First-principles data

1. Co21Sn2B6 (Fm-3m, No. 225), In at infinite dilution: DFT (r2SCAN) dissolution energy of indium 0.29 eV, solution enthalpy ΔH_sol of In at the solid solubility limit 0.29 eV, In impurity relaxation volume Ω_rel 0.9 Å3
2. FeIr2 (Immm), dilute In solute: DFT (r2SCAN) dissolution energy of indium 0.15 eV, solution enthalpy ΔH_sol of In at the solid solubility limit 0.56 eV, In impurity relaxation volume Ω_rel 5.6 Å3
3. Co7Ni (Fm-3m, No. 225), In at infinite dilution: DFT (r2SCAN) dissolution energy of indium 1.13 eV, solution enthalpy ΔH_sol of In at the solid solubility limit 1.49 eV, In impurity relaxation volume Ω_rel 8.7 Å3
4. Hf5N2 (C2/c, No. 15), In at infinite dilution: DFT (r2SCAN) dissolution energy of indium 1.32 eV, solution enthalpy ΔH_sol of In at the solid solubility limit 1.93 eV, In impurity relaxation volume Ω_rel 0.6 Å3
5. TiNb5C6 (C2/m, No. 12), In at infinite dilution: DFT (r2SCAN) dissolution energy of indium 3.75 eV, solution enthalpy ΔH_sol of In at the solid solubility limit 3.75 eV, In impurity relaxation volume Ω_rel 3.9 Å3